Calculated properties

We ran ωB97M(2)//PBE0-D3(BJ) on the gas-phase reaction Cu(nacnac)(CO) → Cu(nacnac) + CO (nacnac: N,N'-dimethyl-2,4-pentanediiminato) (remark: this method missed its lab check) and found that its enthalpy of bond dissociation at 298 K is 152.6 kJ/mol. We ran transition-state theory on r2SCAN+rVV10 on the reaction Si-C + H2O → Si-OH + H-C of one molecule with one Si-C bond in amorphous SiC:H with a hydrogen content of 42 at.% (simulation cell Si₄₀C₄₄H₆₀) (single site chosen for low TS energy, bond length: 1.92 Å, attacked Si coordination: 1 H + 3 C, leaving C coordination: 4 Si, angles to the bond at that C: 82°, 110°, 130°) (remark: not checked against measurements; the glass is a bond-switching model; may be several orders of magnitude too high; rough, as the saddle's unstable mode wasn't resolved; no tunnelling or back reaction) and found that its log10 of the first-order rate constant in s⁻¹ at 25 °C for a molecule adjacent to the bond is -3.8 and its log₁₀ k_eff (effective rate per bond in s⁻¹, equilibrium with 1 bar gas, 25 °C) is -12.4. We ran ωB97M-V//ωB97X-D3(BJ) on gaseous Zn(hmds) (name: (bis(trimethylsilyl)amido)zinc) (remark: not checked against measurements) and found that its adiabatic ionization potential is 7.30 eV. We ran rev-vdW-DF2//r2SCAN+rVV10 on the ligand transfer F* + AlCl(CH3)2 → CH3* + AlFCl(CH3), which hands CH3 to a top Al atom (originally bonded to 3 O and 3 F) on fluorinated α-Al2O3(0001), with 15.3 F per nm² (1.37 nm² cell) (remark: r2SCAN+rVV10 missed its lab check on barriers; a surface atom is also pulled from its site; the product has a lower form) and found that its overall barrier including desorption (largest rise from any state to a later one) is 2.27 eV. We ran HSE06 on a Ga–H defect pair (Ga(Si)–Hᵢ) in zinc-blende Si₀.₅Ge₀.₅ (space group F4̄3m, No. 216) (ordered alloy, lowest-energy configuration for each charge state) (remark: the pair may not be bound; not checked against measurements) and found that its V_rel (q = -2, EF = VBM) is 6.1 Å3, its charge-state -2 relaxation volume, Fermi level pinned to the conduction band edge is 11.7 Å3, its lowest (most negative or least positive) strain derivative of the formation energy among defect orientations, (001) biaxial tension, charge state -2, Fermi level at the valence band maximum is -46 meV/%, its max. slope of formation energy vs. (001) biaxial tensile strain across orientational variants of the defect, q = -2, EF = VBM is -40 meV/%, its dE_f/dε for uniaxial stress ∥ [110] (ε > 0 in tension, q = -2, EF = E_VBM, min. over orientations) is -26 meV/% and its formation energy change per unit tensile strain under [110] uniaxial stress, highest value over orientations, q = -2, EF at the valence band maximum is -12 meV/%. When an O atom (bonded to 3 Ga; 2.81 Å from the defect) at an O vacancy (charge 0; the missing O was bonded to 3 Ga; nearest metals Ga at 1.4 Å, Ga at 1.5 Å, Ga at 2.3 Å, Ga at 3.2 Å and Ga at 3.6 Å) in a-Ga₂O₃ is calculated with HSE06 on r2SCAN geometries (remark: such values missed their lab check; a learned potential made the glass), the ¹⁷O quadrupole coupling C_Q (eQV_zz/h) is 5.68 MHz. When a surface O atom (bonded to Zr, and to Zr of the adsorbate; 0.4 Å above the adsorbate-free surface's top heavy atom) beside the adsorbed product of the step O-Zr(C5H5)(NMe2)2* + O3 → O-Zr(NMe2)2(C5H5O3)* (earlier: ZrCp(NMe2)3 binds at O-H and loses NMe2 as HNMe2) on hydroxylated monoclinic ZrO₂ (1̄11) facet with 4.5 μ-OH groups per nm² (at a coverage of 0.75/nm²) is calculated with HSE06 ΔSCF on r2SCAN+rVV10 geometries (remark: its lab check passed, but had no case like this; the product may have lower forms), the O 1s core-level binding energy (CLBE, from the surface's pre-adsorption vacuum level, aligned to one measured peak) is 534.43 eV and the O 1s BE shift from the substrate signal is -0.20 eV. When gaseous C2F5CN (name: pentafluoropropionitrile) is calculated with PBE0-D3(BJ)//ωB97X-D3(BJ) (remark: not checked against measurements), the adiabatic electron affinity (AEA) with a strongly stretched anion geometry is 0.55 eV and the vertical detachment energy of the anion (strongly elongated geometry) is 3.14 eV.